First-principles data

| Formula | Symmetry | System | Method | Remark | Result |
|---|---|---|---|---|---|
| USn3 | Pm-3m | - | GGA-PBEsol | not the ground state; doubtful | spin polarization ratio near the Fermi energy 47.99 %; largest on-site spin moment 1.240 μ_B |
| Co2Pb3 | P-4c2 | - | GGA-PBEsol | - | spin polarization ratio near the Fermi energy -21.93 %; largest on-site spin moment 0.814 μ_B |
| Eu4Sb2O | I4/mmm | - | GGA-PBEsol | - | spin polarization ratio near the Fermi energy 98.66 %; largest on-site spin moment 6.633 μ_B |
| hexagonal VSe (vanadium monoselenide) | P6₃/mmc, hexagonal | ε_biax = +2% in the (0001) plane | r²SCAN | not the ground state | spin polarization ratio near the Fermi energy 26.64 %; largest on-site spin moment 2.730 μ_B; energy relative to the unstrained structure 7.275 meV atom⁻¹; mean in-plane stress σ_∥ (positive = tensile) 2.977 GPa |